First-principles data

[HSE06 hybrid DFT] diamond-cubic Ge [#227], W on a lattice site (W_{Ge}), at the measured lattice, charge -1, spin 1/2, about D2d symmetry, nucleus: Ge with 4 Ge at 2.45 Å, 8.01 Å from the atom with the most spin, mean of 4 alike (remark: the isotropic part lacks core polarization): principal HFCC A(⁷³Ge), smallest in magnitude = -0.65 MHz, intermediate-magnitude principal value of the ⁷³Ge hyperfine tensor = -0.67 MHz, principal component of A(⁷³Ge) with the largest absolute value = -0.87 MHz